First-principles data

## Ta2W2Mo (R-3m, No. 166)
r²SCAN results
density of electronic states g(E) within roughly 0.4 eV on either side of the Fermi level: 0.553 states/eV per atom

## LaFe4Al8 (C2/m)
r²SCAN results
density of electronic states g(E) within roughly 0.4 eV on either side of the Fermi level: 0.502 states/eV per atom
spin polarization near the Fermi level: -42.20 %
highest spin magnetic moment among all atomic sites: 1.987 Bohr magnetons

## Zr3AlCN (P-3m1, No. 164)
r²SCAN results
density of electronic states g(E) within roughly 0.4 eV on either side of the Fermi level: 0.363 states/eV per atom

## tetragonal NiRh2O4
GGA-PBEsol results
density of electronic states g(E) within roughly 0.4 eV on either side of the Fermi level: 0.605 states/eV per atom
spin polarization near the Fermi level: -65.15 %
highest spin magnetic moment among all atomic sites: 1.267 Bohr magnetons

## Sc4CoPd2Zn (R-3m, No. 166), neutral missing Co atom, 32-atom host supercell
BEEF-vdW results
density of electronic states g(E) within roughly 0.4 eV on either side of the Fermi level: 0.783 states/eV per atom

## Rh2Sn3Pb (Fmm2, No. 42)
OFR2 results
density of electronic states g(E) within roughly 0.4 eV on either side of the Fermi level: 0.448 states/eV per atom

## VPd6Cu5 (C2/m)
r²SCAN results
density of electronic states g(E) within roughly 0.4 eV on either side of the Fermi level: 0.576 states/eV per atom

## ZrAuGaSn (Pmmm, No. 47), substitutional Al impurity at the Ga site, 1 of 8 replaced
r2SCAN+D3(BJ) results
density of electronic states g(E) within roughly 0.4 eV on either side of the Fermi level: 0.393 states/eV per atom